Relaxed structures from a DFT study of interstitial Mo in Mg3CdTe4 (P-43m)

They can include metastable forms and reference structures, such as a clean host or a free molecule. Learned potentials proposed many of the starting structures, and made any amorphous part.

A periodic cell (Cd12Mg36MoTe48, charge +1, atomic moments summing to 3.9 μB), relaxed in r2SCAN+rVV10:
97
Lattice="6.4584 12.9167 6.4584 6.4584 6.4584 -12.9167 -6.4584 12.9167 -6.4584" pbc="T T T"
Te 1.609 21.074 -17.673
Mg 3.225 19.375 -16.062
Te 4.796 14.55 -14.551
Te 1.613 17.734 -14.537
Te 4.825 21.02 -14.536
Te 4.791 27.459 -14.532
Cd 6.448 12.938 -12.908
Mg 3.227 16.154 -12.905
Cd -0.007 19.385 -12.903
Cd 6.455 19.383 -12.891
Mg 3.217 22.602 -12.897
Cd 6.439 25.82 -12.91
Te 4.805 11.294 -11.291
Te 1.632 14.541 -11.288
Te 8.083 14.561 -11.273
Te -1.659 17.744 -11.289
Te 4.817 17.741 -11.275
Te 1.622 21.009 -11.27
Te 8.091 21.016 -11.267
Te 4.81 24.195 -11.273
Te 8.062 27.461 -11.262
Mg 0.056 16.213 -9.757
Mg 3.229 12.929 -9.679
Mg 9.661 12.916 -9.684
Mg 6.453 16.158 -9.675
Mg 3.228 19.378 -9.686
Mg 9.667 19.371 -9.674
Mg 6.445 22.603 -9.682
Mg 3.215 25.831 -9.685
Mg 9.668 25.82 -9.682
Mg 6.437 29.066 -9.676
Mg 6.367 9.768 -9.601
Te 4.797 8.085 -8.079
Te 1.624 11.283 -8.095
Te 8.086 11.29 -8.07
Te -1.627 14.587 -8.129
Te 4.818 14.557 -8.089
Te 1.632 17.743 -8.085
Te 8.075 17.754 -8.076
Te 4.81 21.012 -8.091
Te 11.267 21.016 -8.086
Te 1.618 24.201 -8.096
Te 8.08 24.193 -8.087
Te 4.804 27.472 -8.093
Mo -3.308 12.907 -6.47
Mg -3.234 16.23 -6.452
Mg 3.238 16.154 -6.456
Mg 9.664 16.159 -6.451
Cd -0.011 19.385 -6.477
Cd 12.862 19.371 -6.46
Mg 3.214 22.608 -6.474
Cd 6.449 25.842 -6.476
Mg 3.222 9.697 -6.444
Cd 0.068 12.935 -6.449
Cd 6.449 12.937 -6.441
Cd 6.445 19.397 -6.442
Mg 9.659 22.601 -6.443
Te 1.627 8.086 -4.83
Te -1.619 11.253 -4.794
Te 4.817 11.288 -4.823
Te 1.633 14.574 -4.806
Te 8.09 14.56 -4.813
Te 4.817 17.747 -4.818
Te 11.271 17.747 -4.812
Te -1.629 17.76 -4.812
Te 1.637 21.001 -4.833
Te 8.07 21.029 -4.8
Te 4.818 24.2 -4.839
Mg -0.115 22.507 -3.326
Mg 3.205 25.832 -3.311
Mg 3.218 6.459 -3.226
Mg 0.055 9.624 -3.16
Mg 6.444 9.69 -3.228
Mg 3.232 12.918 -3.225
Mg 6.446 16.148 -3.228
Mg -0.01 16.159 -3.212
Mg 3.214 19.361 -3.226
Mg 9.658 19.384 -3.227
Mg 6.423 22.618 -3.215
Te 1.586 24.127 -1.706
Te 1.609 4.835 -1.636
Te 4.804 8.098 -1.639
Te 1.625 11.3 -1.628
Te 4.808 14.561 -1.636
Te 1.625 17.741 -1.622
Te 8.08 17.74 -1.635
Te 4.813 20.998 -1.632
Mg 3.208 9.684 -0.005
Cd 6.442 12.918 -0.017
Mg 3.219 16.144 0.008
Mg 9.669 16.145 -0.008
Cd 6.447 19.357 0.007
Mg 3.204 22.524 0.005
Te 4.795 11.298 1.62
Te 8.061 14.564 1.628
Te 4.807 17.74 1.643
Mg 6.437 16.149 3.235

A periodic cell (Cd12Mg36MoTe48, charge +3, atomic moments summing to 2.6 μB), relaxed in r2SCAN+rVV10:
97
Lattice="6.4584 12.9167 6.4584 6.4584 6.4584 -12.9167 -6.4584 12.9167 -6.4584" pbc="T T T"
Mg 2.995 19.181 -15.927
Te 4.781 14.622 -14.591
Te 1.487 17.606 -14.395
Mg 3.22 22.622 -12.963
Cd 6.403 13.014 -12.929
Mg 3.217 16.088 -12.826
Cd -0.062 19.384 -12.815
Cd 6.436 25.923 -12.847
Te 4.888 11.233 -11.341
Te 4.831 17.755 -11.306
Te 1.664 21.021 -11.311
Te 8.066 21.01 -11.306
Te 4.839 24.163 -11.33
Te 1.588 14.497 -11.224
Te -1.683 17.7 -11.231
Mg 3.332 12.914 -9.76
Mg 6.512 9.695 -9.697
Mg 6.474 16.14 -9.697
Mg 0.008 16.159 -9.663
Mg 3.256 19.4 -9.697
Mg 9.669 19.362 -9.696
Mg 6.444 22.589 -9.678
Mg 3.217 25.788 -9.721
Mg 9.678 25.821 -9.686
Mg 6.384 29.009 -9.69
Te 1.792 11.123 -8.26
Te 4.896 8.046 -8.154
Te 8.099 11.284 -8.113
Te 4.812 14.553 -8.089
Te 1.653 17.732 -8.125
Te 8.091 17.723 -8.106
Te 4.81 21.015 -8.072
Te 1.63 24.185 -8.104
Te 8.089 24.188 -8.104
Te 4.78 27.421 -8.103
Te -1.641 14.551 -7.861
Cd 0.236 12.672 -6.708
Mg -3.437 16.38 -6.666
Mg 3.338 9.624 -6.469
Cd 6.487 12.944 -6.462
Mg 9.703 16.142 -6.494
Mg 3.215 16.161 -6.488
Cd 6.431 19.33 -6.485
Cd 0.061 19.392 -6.532
Mg 3.208 22.608 -6.452
Mg 9.669 22.584 -6.479
Cd 6.442 25.813 -6.485
Te 1.6 8.168 -4.874
Te -4.588 14.525 -4.867
Mo -1.608 14.526 -4.865
Te -1.593 17.513 -4.866
Te 8.093 20.957 -4.868
Te 4.824 11.306 -4.849
Te -1.652 11.534 -4.835
Te 1.398 14.55 -4.839
Te 8.129 14.555 -4.842
Te 4.788 17.705 -4.823
Te 11.313 17.75 -4.845
Te 1.614 20.979 -4.817
Te 4.807 24.219 -4.806
Mg 3.217 6.542 -3.297
Mg 6.472 16.13 -3.255
Mg 9.68 19.352 -3.253
Mg 6.432 22.534 -3.33
Mg -0.031 22.604 -3.273
Mg -0.001 9.732 -3.232
Mg 6.467 9.699 -3.242
Mg 3.221 12.899 -3.236
Mg -3.229 19.336 -3.241
Mg 3.296 19.431 -3.238
Mg 3.203 25.821 -3.223
Mg 0.212 16.361 -3.02
Te -1.615 14.529 -1.878
Te 1.491 4.967 -1.786
Te 1.651 11.271 -1.663
Te 4.808 14.543 -1.679
Te 8.095 17.729 -1.652
Te -1.63 20.98 -1.683
Te 1.63 24.183 -1.671
Te 4.823 8.079 -1.642
Te 4.847 21.069 -1.601
Te 1.769 17.884 -1.491
Cd -0.01 25.786 -0.07
Mg 3.248 9.69 -0.002
Cd 0.051 12.87 -0.01
Cd 6.461 12.91 -0.029
Mg 3.287 16.107 0.037
Mg 9.673 16.128 -0.021
Cd 6.472 19.36 -0.024
Mg 3.198 22.637 -0.027
Te 1.666 8.069 1.621
Te 4.815 11.304 1.613
Te 8.105 14.537 1.637
Te 4.827 17.764 1.626
Te 1.673 21.071 1.665
Mg 6.412 16.108 3.163
Te 4.832 14.545 4.82

A periodic cell (Cd12Mg36MoTe48, charge +2, atomic moments summing to 3.4 μB), relaxed in r2SCAN+rVV10:
97
Lattice="6.4584 12.9167 6.4584 6.4584 6.4584 -12.9167 -6.4584 12.9167 -6.4584" pbc="T T T"
Mg 3.192 12.895 -16.082
Mg -0.046 16.14 -16.07
Te 1.71 17.711 -14.598
Mg 3.275 9.715 -12.952
Mg 3.248 22.534 -12.952
Cd 6.377 25.769 -12.954
Cd 0.026 12.977 -12.86
Mg 3.301 16.154 -12.934
Cd 0.09 19.329 -12.918
Te 4.907 11.28 -11.347
Te 1.728 14.537 -11.277
Te -1.575 17.692 -11.286
Te 4.853 17.734 -11.267
Te 1.682 20.966 -11.273
Te 4.797 24.146 -11.291
Te 7.946 27.358 -11.185
Mg 0.279 9.612 -9.764
Mg 3.281 6.435 -9.689
Mg 6.497 9.69 -9.702
Mg 3.393 12.932 -9.731
Mg 0.04 16.067 -9.719
Mg 6.503 16.123 -9.707
Mg 3.245 19.337 -9.657
Mg 0.088 22.584 -9.662
Mg 6.442 22.583 -9.691
Mg 3.246 25.808 -9.689
Te 4.915 8.034 -8.118
Te 1.84 11.241 -8.127
Mo -1.702 11.318 -8.072
Te 8.133 11.257 -8.106
Te -1.624 14.3 -8.127
Te 4.889 14.556 -8.068
Te 1.629 17.671 -8.096
Te 8.119 17.73 -8.112
Te 4.807 21.023 -8.058
Te 1.702 24.186 -8.036
Te 8.028 24.186 -8.04
Te 4.787 27.445 -8.028
Mg 3.215 3.312 -6.494
Cd 6.535 12.903 -6.459
Mg -3.215 16.074 -6.485
Mg 9.686 16.125 -6.472
Mg 3.312 16.181 -6.46
Cd 0.001 19.343 -6.502
Cd 6.458 19.341 -6.515
Cd 0.021 6.543 -6.423
Mg 3.412 9.638 -6.44
Cd 0.372 12.959 -6.44
Cd 12.827 19.42 -6.44
Mg 3.245 22.581 -6.374
Te -1.631 11.268 -5.096
Te -4.821 14.528 -4.861
Te -1.616 17.68 -4.885
Te 8.197 20.932 -4.921
Te 1.727 8.105 -4.84
Te 4.92 11.273 -4.8
Te 1.745 14.606 -4.759
Te 8.124 14.555 -4.799
Te 11.292 17.699 -4.825
Te 4.846 17.799 -4.789
Te 1.598 21 -4.828
Te 4.844 24.228 -4.583
Mg 2.937 25.964 -3.372
Mg -0.054 3.323 -3.256
Mg 0.021 9.663 -3.324
Mg -3.212 12.909 -3.309
Mg -3.212 19.327 -3.283
Mg -0.076 22.58 -3.279
Mg 3.302 6.434 -3.243
Mg 3.292 12.862 -3.21
Mg 0.008 16.166 -3.214
Mg 6.475 16.153 -3.238
Mg 3.224 19.44 -3.244
Te 1.7 4.785 -1.678
Te -1.601 8.103 -1.694
Te 4.853 8.094 -1.655
Te 1.596 11.267 -1.691
Te -1.607 14.495 -1.693
Te 4.816 14.578 -1.66
Te -1.658 20.986 -1.663
Te 1.566 24.214 -1.65
Te 1.664 17.783 -1.649
Te 8.049 17.82 -1.647
Te 4.826 21.258 -1.622
Cd 0.073 6.47 -0.07
Mg 3.218 9.676 -0.054
Cd 6.409 12.887 -0.071
Cd 0.013 12.901 0
Mg 3.225 16.156 -0.011
Mg 2.918 22.489 0.107
Te 7.959 14.676 1.509
Te 1.668 8.076 1.602
Te 4.794 11.285 1.591
Te 1.632 14.568 1.619
Te 4.78 17.832 1.594
Mg 3.217 12.917 3.198
Te 4.818 14.575 4.765

A periodic cell (Cd6Mg18MoTe24, atomic moments summing to 3.2 μB), relaxed in r2SCAN+rVV10:
49
Lattice="6.4584 -6.4584 6.4584 6.4584 -6.4584 -6.4584 6.4584 12.9167 0" pbc="T T T"
Te 8.211 1.576 -4.839
Te 8.443 -4.63 -4.59
Te 11.11 4.489 -4.59
Mo 6.565 -6.552 -3.825
Mg 6.558 3.163 -3.259
Mg 9.907 -6.468 -3.161
Mg 6.542 -3.181 -3.208
Mg 9.784 -0.049 -3.227
Mg 12.994 3.062 -3.187
Mg 9.681 6.405 -3.205
Te 8.115 -8.069 -1.676
Te 4.851 -4.813 -1.674
Te 14.634 -1.64 -1.68
Te 4.887 1.573 -1.712
Te 11.462 -4.849 -1.566
Te 8.161 -1.615 -1.599
Te 11.375 1.516 -1.57
Te 8.107 4.778 -1.61
Mg 9.756 -9.726 -0.05
Mg 16.19 -3.315 -0.122
Mg 3.178 -3.126 -0.063
Mg 3.346 3.212 -0.107
Cd 12.704 -12.686 -0.041
Cd 13.042 -6.536 0.048
Cd 6.465 -6.436 -0.005
Mg 9.775 -3.255 -0.043
Cd 6.521 0.028 -0.01
Mg 9.753 3.177 -0.048
Cd 6.469 6.43 -0.021
Cd 13.018 -0.089 0.051
Te 8.14 8.075 1.542
Te 11.328 -8.147 1.607
Te 8.178 -4.854 1.574
Te 11.359 -1.711 1.642
Te 4.879 -1.633 1.565
Te 8.17 1.621 1.627
Te 14.643 1.614 1.612
Te 4.885 4.784 1.611
Te 11.347 4.772 1.578
Mg 6.551 -3.217 3.107
Mg 9.716 6.415 3.099
Mg 9.704 -6.527 3.2
Mg 9.757 -0.046 3.185
Mg 6.534 3.207 3.208
Mg 13.023 3.24 3.201
Te 4.764 -4.725 4.579
Te 11.368 1.597 4.737
Te 8.022 -7.99 4.828
Te 8.155 -1.675 4.777

A periodic cell (Cd12Mg36MoTe48, atomic moments summing to 3.2 μB), relaxed in r2SCAN+rVV10:
97
Lattice="6.4584 12.9167 6.4584 6.4584 6.4584 -12.9167 -6.4584 12.9167 -6.4584" pbc="T T T"
Mg 3.21 19.379 -16.153
Te 1.618 17.737 -14.566
Te 4.754 27.551 -14.546
Mg 3.215 16.139 -12.942
Cd 0.026 19.371 -12.898
Cd 6.439 19.39 -12.929
Mg 3.214 22.62 -12.943
Cd 6.372 25.914 -12.922
Te 4.836 11.302 -11.325
Te 1.622 14.555 -11.294
Te -1.654 17.748 -11.297
Te 4.802 17.737 -11.318
Te 1.616 21.046 -11.296
Te 4.78 24.239 -11.312
Mg 3.188 19.369 -9.757
Mg 6.45 22.655 -9.769
Mg 6.458 9.714 -9.706
Mg 0.028 9.789 -9.653
Mg 3.229 12.909 -9.719
Mg -0.022 16.145 -9.705
Mg 6.472 16.199 -9.697
Mg 9.631 19.357 -9.685
Mg 3.201 25.842 -9.698
Mg 9.669 25.846 -9.704
Mg 6.446 29.072 -9.713
Mg 3.352 6.492 -9.625
Te 4.716 21.12 -8.273
Te 8.089 11.312 -8.114
Te 4.836 14.548 -8.144
Te -1.66 14.564 -8.105
Te 1.608 17.76 -8.123
Te 7.977 17.849 -8.082
Te 1.612 24.227 -8.085
Te 8.06 24.218 -8.122
Te 4.807 27.483 -8.119
Te 4.886 8.133 -8.031
Te 1.634 11.36 -8.038
Mg 3.176 16.092 -6.56
Mg 9.73 22.65 -6.558
Mg 3.235 9.723 -6.457
Cd 6.454 12.935 -6.467
Mg -3.237 16.168 -6.467
Mg 9.581 16.26 -6.486
Cd -0.01 19.393 -6.466
Cd 6.236 19.587 -6.493
Mg 3.218 22.607 -6.486
Cd 6.437 25.851 -6.469
Mg 3.232 29.06 -6.468
Cd -0.025 6.492 -6.41
Cd -0.034 12.961 -6.432
Te 1.639 8.121 -4.828
Te -1.66 11.282 -4.837
Te 4.82 11.316 -4.82
Te -4.827 14.566 -4.834
Te 1.609 14.576 -4.821
Te 8.087 14.573 -4.834
Te -1.649 17.767 -4.832
Te 11.272 17.756 -4.838
Te 1.634 21.017 -4.833
Te 4.819 24.196 -4.843
Te 4.564 17.456 -4.595
Te 8.36 21.255 -4.605
Mo 6.494 19.317 -3.815
Mg 3.228 25.84 -3.252
Mg 0.003 3.241 -3.244
Mg 3.224 6.471 -3.233
Mg -0.015 9.706 -3.237
Mg 6.449 9.714 -3.229
Mg 3.21 12.939 -3.233
Mg 6.433 16.025 -3.164
Mg -0.019 16.172 -3.233
Mg 3.128 19.347 -3.197
Mg -0.018 22.6 -3.235
Te -1.645 8.097 -1.662
Te -1.653 14.56 -1.655
Te 8.059 17.783 -1.655
Te 4.83 21.005 -1.681
Te 1.626 24.211 -1.659
Te 1.626 4.84 -1.648
Te 4.815 8.11 -1.648
Te 1.618 11.294 -1.648
Te 4.792 14.5 -1.556
Te 1.539 17.773 -1.573
Cd -0.003 0.017 -0.009
Cd 0.011 6.497 -0.01
Mg 3.218 9.703 -0.014
Mg 3.193 16.164 -0.015
Mg 3.201 22.629 -0.014
Cd 6.436 12.883 0.051
Te 1.631 8.124 1.627
Te 1.625 14.56 1.618
Te 8.093 14.566 1.62
Te 4.804 17.743 1.625
Te 1.628 21.027 1.615
Te 4.79 11.267 1.66
Mg 3.225 6.499 3.223
Te 4.825 14.541 4.776

A periodic cell (Cd6Mg18MoTe24, atomic moments summing to 3.3 μB), relaxed in r2SCAN+rVV10:
49
Lattice="6.4584 -6.4584 6.4584 6.4584 -6.4584 -6.4584 6.4584 12.9167 0" pbc="T T T"
Cd 12.951 6.291 -6.365
Te 8.209 1.708 -4.861
Te 11.185 4.675 -4.854
Te 8.17 -4.988 -4.823
Te 11.105 -2.021 -4.756
Mg 6.59 -3.305 -3.282
Mg 9.839 -0.024 -3.286
Mg 12.945 3.078 -3.271
Mg 9.771 -6.586 -3.205
Mg 6.631 3.29 -3.068
Mg 9.642 6.292 -3.06
Te 14.313 -1.4 -1.995
Te 4.942 -4.916 -1.736
Te 1.697 -1.668 -1.663
Te 8.197 -1.676 -1.695
Te 4.932 1.533 -1.733
Te 14.59 4.707 -1.655
Te 11.184 1.729 -1.582
Te 11.339 -4.978 -1.549
Te 7.861 5.065 -1.259
Mg 15.88 -2.989 -0.284
Mg 3.44 -3.213 -0.164
Cd 6.592 -6.471 -0.061
Cd 6.532 -0.092 -0.069
Mg 3.212 2.993 -0.145
Mg 9.783 -3.247 -0.021
Cd 12.834 0.102 -0.01
Mg 16.198 3.141 -0.002
Cd 13.026 -6.523 0.102
Mg 9.596 3.35 0.061
Cd 5.216 7.728 0.738
Te 11.35 -8.19 1.637
Te 8.171 -4.831 1.609
Te 4.933 -1.683 1.61
Te 11.427 -1.711 1.639
Te 8.145 1.511 1.579
Te 14.649 1.494 1.646
Te 11.436 4.81 1.57
Mo 7.05 5.874 1.558
Te 8.481 8.276 1.708
Mg 9.743 -6.515 3.161
Mg 6.519 -3.289 3.233
Mg 9.731 -0.124 3.171
Mg 6.432 2.955 3.181
Mg 13.044 3.192 3.155
Mg 9.957 6.478 3.183
Te 11.023 1.904 4.54
Te 8.146 -1.687 4.834
Te 4.974 -4.895 4.913

A periodic cell (Cd6Mg18MoTe24, atomic moments summing to 3.2 μB), relaxed in r2SCAN+rVV10 with forces of up to 0.10 eV/Å left:
49
Lattice="6.4584 -6.4584 6.4584 6.4584 -6.4584 -6.4584 6.4584 12.9167 0" pbc="T T T"
Te 11.215 4.706 -4.914
Te 7.972 -4.934 -4.79
Te 11.071 -1.805 -4.762
Mg 6.357 -3.271 -3.255
Mg 9.578 -0.027 -3.274
Mg 9.649 6.391 -3.344
Mg 9.647 -6.499 -3.236
Mg 12.845 3.308 -3.166
Te 8.129 4.661 -1.819
Te 11.228 -4.859 -1.664
Te 14.531 -1.692 -1.717
Te 7.975 -1.643 -1.683
Te 11.255 1.57 -1.714
Te 4.747 1.73 -1.685
Te 11.198 8.019 -1.674
Te 11.333 -11.296 -1.573
Te 14.506 4.859 -1.58
Mo 5.463 5.175 -0.959
Cd 12.821 -6.542 -0.066
Mg 16.096 -3.365 -0.119
Mg 9.599 -3.243 -0.095
Mg 3.299 -3.136 -0.089
Cd 12.899 -0.056 -0.095
Cd 6.426 0.094 -0.087
Mg 9.676 3.171 -0.069
Mg 3.024 3.132 0.026
Mg 16.098 3.196 -0.017
Cd 12.861 6.478 0.024
Cd 6.439 12.797 -0.005
Cd 6.974 6.746 0.526
Te 14.483 -4.915 1.52
Te 11.213 -1.661 1.512
Te 11.199 -8.111 1.627
Te 8.039 -4.795 1.608
Te 4.844 -1.547 1.574
Te 8.076 1.627 1.584
Te 14.5 1.575 1.565
Te 11.238 4.783 1.601
Te 8.45 8.454 1.976
Mg 12.879 -3.273 3.043
Mg 9.624 -6.433 3.198
Mg 6.38 -3.226 3.18
Mg 9.637 -0.054 3.154
Mg 12.85 3.129 3.175
Mg 6.407 3.162 3.18
Mg 9.788 6.41 3.314
Te 14.502 4.773 4.743
Te 8.031 -1.675 4.773
Te 11.269 1.487 4.767

A periodic cell (Cd12Mg36MoTe48, charge -1, atomic moments summing to 3.9 μB), relaxed in r2SCAN+rVV10:
97
Lattice="6.4584 12.9167 6.4584 6.4584 6.4584 -12.9167 -6.4584 12.9167 -6.4584" pbc="T T T"
Te 1.549 21.001 -17.74
Mg 3.224 12.944 -16.146
Mg -0.012 16.187 -16.148
Mg 3.194 19.417 -16.148
Te 4.799 14.595 -14.569
Te 1.609 17.777 -14.545
Te 4.758 21.022 -14.502
Te 4.803 27.49 -14.416
Mg 3.197 9.72 -12.9
Cd 6.41 12.943 -12.914
Cd 0.027 13.015 -12.907
Mg 3.222 16.19 -12.923
Cd -0.014 19.418 -12.888
Cd 6.382 19.418 -12.857
Mg 3.169 22.683 -12.942
Cd 6.457 25.847 -12.854
Te 4.785 11.308 -11.269
Te 1.635 14.626 -11.259
Te 8.005 14.608 -11.302
Te -1.651 17.758 -11.287
Te 8.074 21.047 -11.268
Te 1.633 21.061 -11.288
Te 4.797 24.208 -11.263
Te 8.101 27.514 -11.266
Te 4.763 17.777 -11.244
Mg 3.211 6.507 -9.655
Mg -0.031 9.725 -9.68
Mg 6.459 9.748 -9.671
Mg 3.206 12.958 -9.676
Mg 6.412 16.185 -9.673
Mg 9.662 19.417 -9.674
Mg 6.453 22.639 -9.681
Mg 3.208 25.864 -9.695
Mg -0.004 16.215 -9.634
Mg 3.146 19.387 -9.64
Te -1.66 14.522 -8.155
Te 4.815 8.139 -8.08
Te 1.612 11.317 -8.088
Te 8.103 11.39 -8.148
Te 4.765 14.618 -8.084
Te 8.074 17.769 -8.082
Te 4.836 21.013 -8.122
Te 11.251 21.051 -8.081
Te 8.08 24.248 -8.084
Te 1.606 24.256 -8.102
Te 4.815 27.502 -8.112
Te 1.505 17.869 -8.029
Mg 3.23 3.255 -6.464
Cd -0.025 12.962 -6.453
Cd 6.44 12.979 -6.506
Mg -3.313 16.044 -6.538
Mg 3.14 16.251 -6.502
Cd 12.872 19.361 -6.478
Mg 3.308 22.696 -6.549
Cd -0.002 6.493 -6.438
Mg 3.215 9.731 -6.447
Mg 9.649 16.19 -6.411
Cd 6.433 19.399 -6.439
Mo 0.662 18.722 -5.376
Cd -1.357 20.73 -5.338
Te 4.816 11.355 -4.864
Te 4.858 24.265 -4.855
Te 1.606 8.14 -4.826
Te -1.691 11.332 -4.848
Te 1.625 14.582 -4.842
Te 8.063 14.578 -4.815
Te 4.808 17.755 -4.829
Te 11.246 17.782 -4.792
Te 8.066 21.04 -4.801
Te -1.788 17.452 -4.746
Te 1.918 21.178 -4.736
Mg -0.043 9.741 -3.258
Mg 6.434 9.745 -3.267
Mg 3.209 12.942 -3.254
Mg -3.117 19.48 -3.318
Mg -0.116 22.498 -3.315
Mg 3.181 25.795 -3.252
Mg 3.198 6.483 -3.244
Mg -0.007 16.093 -3.167
Mg 6.442 16.177 -3.231
Mg 3.265 19.378 -3.176
Te 4.741 8.197 -1.792
Te 1.533 11.386 -1.662
Te 4.791 14.597 -1.656
Te 1.533 24.183 -1.694
Te 1.596 4.847 -1.634
Te 1.605 17.766 -1.609
Te 8.076 17.767 -1.624
Te 4.828 21.049 -1.592
Mg 3.147 9.765 -0.083
Cd 6.431 12.993 0
Mg 3.207 16.169 0.006
Mg 3.17 22.661 -0.04
Te 4.772 11.371 1.604
Te 8.095 14.589 1.637
Te 4.811 17.76 1.636
Mg 6.437 16.163 3.229

A periodic cell (Cd6Mg18MoTe24, charge -1, atomic moments summing to 3.5 μB), relaxed in r2SCAN+rVV10 with forces of up to 0.10 eV/Å left:
49
Lattice="6.4584 -6.4584 6.4584 6.4584 -6.4584 -6.4584 6.4584 12.9167 0" pbc="T T T"
Cd 6.579 -6.528 -6.345
Te 8.197 -4.802 -4.863
Te 11.263 4.755 -4.854
Mg 9.675 -6.528 -3.274
Mg 6.405 -3.341 -3.31
Mg 9.635 -0.06 -3.341
Mg 9.602 6.346 -3.261
Mg 12.843 3.32 -3.096
Te 8.033 -1.712 -1.757
Te 8.157 4.536 -1.772
Te 11.258 -4.893 -1.696
Te 14.494 -1.723 -1.673
Te 4.697 1.432 -1.67
Te 11.23 1.576 -1.699
Te 11.199 8.021 -1.67
Te 8.053 -8.008 -1.531
Te 17.811 1.514 -1.486
Mo 5.628 5.625 -1.153
Mg 3.363 3.336 -0.151
Mg 9.594 -3.326 -0.141
Cd 12.874 -0.05 -0.112
Cd 6.529 0.001 -0.092
Cd 12.845 -6.49 0.015
Mg 3.307 -3.188 -0.007
Mg 9.655 3.092 0.021
Mg 16.072 3.141 -0.022
Mg 15.979 -3.298 0.077
Cd 12.847 6.508 0.059
Cd 7.24 7.255 0.221
Te 11.186 -1.711 1.411
Te 11.199 -8.184 1.609
Te 4.916 -1.593 1.582
Te 8.106 1.499 1.646
Te 14.461 1.544 1.614
Te 11.232 4.783 1.602
Te 4.899 4.873 1.574
Te 14.368 -4.853 1.698
Te 8.055 -4.827 1.661
Te 8.584 8.546 2.226
Mg 6.42 3.149 3.13
Mg 9.56 -6.613 3.198
Mg 6.338 -3.307 3.246
Mg 12.784 3.099 3.217
Mg 12.603 -3.204 3.278
Mg 9.687 -0.278 3.258
Mg 9.782 6.334 3.376
Te 10.959 1.685 4.714
Te 7.926 -1.722 4.841
Te 14.454 4.663 4.826

A periodic cell (Cd12Mg36MoTe48, charge +1, atomic moments summing to 3.8 μB), relaxed in r2SCAN+rVV10:
97
Lattice="6.4584 12.9167 6.4584 6.4584 6.4584 -12.9167 -6.4584 12.9167 -6.4584" pbc="T T T"
Te 1.637 21.008 -17.723
Mg 0.017 16.152 -16.149
Mg 3.22 19.352 -16.146
Te 4.83 14.547 -14.539
Te 1.627 17.743 -14.532
Cd 6.459 6.468 -12.907
Mg 3.243 9.68 -12.889
Cd 6.465 12.919 -12.897
Mg 3.232 16.145 -12.944
Cd 0.002 19.382 -12.892
Mg 3.248 22.6 -12.896
Te 4.832 11.286 -11.267
Te 1.574 14.488 -11.328
Te -1.627 17.746 -11.263
Te 4.9 17.817 -11.35
Te 1.649 21.013 -11.268
Te 4.831 24.206 -11.273
Mg 3.246 6.441 -9.664
Mg 0.02 9.683 -9.662
Mg 6.449 9.672 -9.679
Mg -3.235 12.926 -9.666
Mg 3.229 12.884 -9.669
Mg 9.691 12.931 -9.673
Mg -0.032 16.138 -9.667
Mo 3.246 16.156 -9.692
Mg 6.5 16.164 -9.681
Mg 3.251 19.411 -9.672
Mg 0.029 22.608 -9.667
Mg 6.459 22.608 -9.686
Mg 3.237 25.837 -9.68
Te 4.833 8.085 -8.074
Te 1.635 11.289 -8.063
Te 8.118 11.257 -8.102
Te -1.633 14.545 -8.068
Te 8.098 17.759 -8.077
Te 4.839 21.022 -8.073
Te 11.283 21.016 -8.085
Te 1.644 24.216 -8.077
Te 8.121 24.179 -8.1
Te 4.81 27.497 -8.1
Te 4.899 14.498 -8.025
Te 1.583 17.806 -8.021
Cd 6.334 25.708 -6.58
Cd 0.008 6.469 -6.453
Mg 3.231 9.672 -6.454
Mg -3.245 16.138 -6.455
Mg 9.707 16.159 -6.466
Mg 3.231 22.612 -6.454
Mg 3.227 3.238 -6.427
Mg -3.224 9.684 -6.449
Cd -0.004 12.914 -6.429
Mg 3.243 16.152 -6.421
Cd 6.481 19.4 -6.428
Cd 6.601 12.79 -6.322
Cd -0.128 19.517 -6.321
Te 1.642 8.091 -4.81
Te -1.632 11.273 -4.81
Te 4.82 11.26 -4.799
Te 1.644 14.555 -4.816
Te 8.117 14.583 -4.802
Te -1.652 17.727 -4.806
Te 11.29 17.739 -4.817
Te 4.839 17.751 -4.817
Te 1.662 21.026 -4.791
Te 8.115 21.01 -4.79
Te 4.815 24.184 -4.789
Mg -0.002 3.238 -3.213
Mg 3.217 6.443 -3.219
Mg -3.215 6.465 -3.228
Mg -0.006 9.674 -3.228
Mg 3.246 12.929 -3.229
Mg 0.019 16.156 -3.231
Mg 6.457 16.159 -3.207
Mg 3.244 19.361 -3.206
Mg 0.014 22.624 -3.206
Te 1.658 11.267 -1.655
Te -1.65 14.571 -1.662
Te 1.63 4.828 -1.616
Te 4.806 8.117 -1.648
Te 4.825 14.556 -1.627
Te 1.636 17.738 -1.623
Te 8.099 17.736 -1.615
Te -1.623 21.015 -1.634
Te 4.826 21.012 -1.628
Te 1.643 24.206 -1.612
Cd 0.144 13.061 -0.136
Mg 3.234 9.702 0.02
Cd 6.465 12.937 0.015
Mg 3.253 16.166 0.008
Cd 0.008 19.384 0.007
Te 1.645 8.1 1.644
Te 4.84 11.284 1.64
Te 4.838 17.751 1.642
Te 1.643 21.007 1.644
Te 1.668 14.571 1.658
Te 8.096 14.558 1.657
Mg 3.252 12.909 3.242
